When Sr2Re6S11 (space group R-3c) is calculated with r²SCAN, the mean Bader charge on strontium atoms is 1.60 e, the mean Bader charge on rhenium atoms is 0.99 e and the mean Bader charge on sulfur atoms is -0.83 e.
When Ni2As3 (space group R-3c) is calculated with r²SCAN, the mean Bader charge on nickel atoms is 0.09 e and the mean Bader charge on arsenic atoms is -0.06 e.
We ran r²SCAN on BaSrIn6 (space group Pmm2) and found that its mean Bader charge on barium atoms is 1.16 e, its mean Bader charge on strontium atoms is 1.35 e and its mean Bader charge on indium atoms is -0.42 e.
We ran r²SCAN on Y2Ir3Al9 (space group C2/c) and found that its mean Bader charge on yttrium atoms is 1.56 e, its mean Bader charge on iridium atoms is -5.13 e and its mean Bader charge on aluminum atoms is 1.36 e.
When MgHg(SO4)2 (space group C2/m) is calculated with r²SCAN, the mean Bader charge on magnesium atoms is 1.80 e, the mean Bader charge on mercury atoms is 1.27 e, the mean Bader charge on sulfur atoms is 4.11 e and the mean Bader charge on oxygen atoms is -1.41 e.
We ran r2SCAN+rVV10 on YAu2Te3 (space group C2/m) and found that its mean Bader charge on yttrium atoms is 1.80 e, its mean Bader charge on gold atoms is -0.34 e and its mean Bader charge on tellurium atoms is -0.37 e.
When Y3Mg3Rh2Au (space group P-62m) is calculated with r²SCAN, the mean Bader charge on yttrium atoms is 1.58 e, the mean Bader charge on magnesium atoms is 1.39 e, the mean Bader charge on rhodium atoms is -2.87 e and the mean Bader charge on gold atoms is -3.19 e.
When Ag2TiO3 (silver titanate) (space group C2/c) is calculated with r²SCAN, the mean Bader charge on silver atoms is 0.60 e, the mean Bader charge on titanium atoms is 2.32 e and the mean Bader charge on oxygen atoms is -1.17 e.
When SrPdP (space group P213) is calculated with r²SCAN, the mean Bader charge on strontium atoms is 1.40 e, the mean Bader charge on palladium atoms is -0.56 e and the mean Bader charge on phosphorus atoms is -0.83 e.
When PdAg2Zn5 (space group I4/mmm) is calculated with r²SCAN, the mean Bader charge on palladium atoms is -0.67 e, the mean Bader charge on silver atoms is -0.24 e and the mean Bader charge on zinc atoms is 0.23 e.
We ran r2SCAN+rVV10 on C16H8Br4I3S12 (space group P-1) and found that its mean Bader charge on carbon atoms is -0.22 e, its mean Bader charge on hydrogen atoms is 0.09 e, its mean Bader charge on sulfur atoms is 0.27 e, its mean Bader charge on iodine atoms is -0.22 e and its mean Bader charge on bromine atoms is 0.06 e.
We ran r²SCAN on CsLiAmO3 (space group Cmcm) and found that its mean Bader charge on cesium atoms is 0.83 e, its mean Bader charge on lithium atoms is 0.87 e, its mean Bader charge on americium atoms is 2.20 e and its mean Bader charge on oxygen atoms is -1.30 e.
When Zr3FeSi3 (space group C2/m) is calculated with r²SCAN, the mean Bader charge on zirconium atoms is 1.40 e, the mean Bader charge on iron atoms is -0.48 e and the mean Bader charge on silicon atoms is -1.24 e.
When Hf2CuIn (space group P4/mmm) is calculated with r²SCAN, the mean Bader charge on hafnium atoms is 1.00 e, the mean Bader charge on copper atoms is -1.18 e and the mean Bader charge on indium atoms is -0.82 e.
We ran r²SCAN on Sc4Co2NiIr (space group R-3m) and found that its mean Bader charge on scandium atoms is 1.51 e, its mean Bader charge on cobalt atoms is -1.09 e, its mean Bader charge on nickel atoms is -1.53 e and its mean Bader charge on iridium atoms is -2.31 e.
When Ba8CuGa2 (space group C2/m) is calculated with r²SCAN, the mean Bader charge on barium atoms is 0.75 e, the mean Bader charge on copper atoms is -1.82 e and the mean Bader charge on gallium atoms is -2.09 e.
We ran r2SCAN+rVV10 on Cs3Ca2PbI9 (space group P-3m1) and found that its mean Bader charge on cesium atoms is 0.88 e, its mean Bader charge on calcium atoms is 1.51 e, its mean Bader charge on lead atoms is 1.04 e and its mean Bader charge on iodine atoms is -0.74 e.
We ran r²SCAN on La2MnRh2 (space group Immm) and found that its mean Bader charge on lanthanum atoms is 1.29 e, its mean Bader charge on manganese atoms is 0.21 e and its mean Bader charge on rhodium atoms is -1.40 e.
When Ga2NpF6 (space group P-3m1) is calculated with r2SCAN+rVV10, the mean Bader charge on gallium atoms is 0.88 e, the mean Bader charge on neptunium atoms is 2.79 e and the mean Bader charge on fluorine atoms is -0.76 e.
We ran r2SCAN+rVV10 on KAgSn2Cl6 (space group P1) and found that its mean Bader charge on potassium atoms is 0.87 e, its mean Bader charge on silver atoms is 0.62 e, its mean Bader charge on tin atoms is 1.29 e and its mean Bader charge on chlorine atoms is -0.68 e.
We ran r²SCAN on Sr2LaRhO6 (space group P21/c) and found that its mean Bader charge on strontium atoms is 1.62 e, its mean Bader charge on lanthanum atoms is 2.06 e, its mean Bader charge on rhodium atoms is 1.85 e and its mean Bader charge on oxygen atoms is -1.19 e.
We ran r²SCAN on MnCoAs2 (space group Pmc21) and found that its mean Bader charge on manganese atoms is 0.77 e, its mean Bader charge on cobalt atoms is 0.24 e and its mean Bader charge on arsenic atoms is -0.51 e.
We ran r²SCAN on K3Al2(AsO4)3 (space group Pna21) and found that its mean Bader charge on potassium atoms is 0.89 e, its mean Bader charge on aluminum atoms is 2.58 e, its mean Bader charge on arsenic atoms is 2.85 e and its mean Bader charge on oxygen atoms is -1.37 e.
When BaPt6Al12 (space group R-3m) is calculated with r²SCAN, the mean Bader charge on barium atoms is 1.15 e, the mean Bader charge on platinum atoms is -3.63 e and the mean Bader charge on aluminum atoms is 1.72 e.
We ran r2SCAN+rVV10 on Rb4ScPa3Te8 (space group R-3m) and found that its mean Bader charge on rubidium atoms is 0.76 e, its mean Bader charge on scandium atoms is 1.68 e, its mean Bader charge on protactinium atoms is 1.74 e and its mean Bader charge on tellurium atoms is -1.24 e.
We ran r2SCAN+U on CsFeF3 (space group C2/c) and found that its mean Bader charge on cesium atoms is 0.92 e, its mean Bader charge on iron atoms is 1.58 e and its mean Bader charge on fluorine atoms is -0.83 e.
When SmIrIn2 (space group Cmcm) is calculated with r²SCAN, the mean Bader charge on samarium atoms is 1.53 e, the mean Bader charge on iridium atoms is -1.66 e and the mean Bader charge on indium atoms is 0.07 e.
When Ti3Co4As4 (space group Pm) is calculated with r²SCAN, the mean Bader charge on titanium atoms is 1.43 e, the mean Bader charge on cobalt atoms is -0.18 e and the mean Bader charge on arsenic atoms is -0.89 e.
When KSc5S8 (space group C2/m) is calculated with r²SCAN, the mean Bader charge on potassium atoms is 0.88 e, the mean Bader charge on scandium atoms is 1.87 e and the mean Bader charge on sulfur atoms is -1.28 e.
When TlScIn2Cl6 (space group R-3) is calculated with r2SCAN+rVV10, the mean Bader charge on thallium atoms is 0.75 e, the mean Bader charge on scandium atoms is 2.00 e, the mean Bader charge on indium atoms is 0.81 e and the mean Bader charge on chlorine atoms is -0.73 e.
When Cs3SbSeS3 (space group R3c) is calculated with r2SCAN+rVV10, the mean Bader charge on cesium atoms is 0.81 e, the mean Bader charge on antimony atoms is 1.53 e, the mean Bader charge on selenium atoms is -0.86 e and the mean Bader charge on sulfur atoms is -1.03 e.
When SrCo3(PO4)3 (space group Imma) is calculated with r2SCAN+U, the mean Bader charge on strontium atoms is 1.72 e, the mean Bader charge on cobalt atoms is 1.60 e, the mean Bader charge on phosphorus atoms is 3.86 e and the mean Bader charge on oxygen atoms is -1.51 e.